Simulation summary

## cubic perovskite LiBaF₃
r²SCAN results
centre of the filled Ba p states: -8.58 eV
height of the F p band's lower edge above the Ba p band's upper edge: 5.23 eV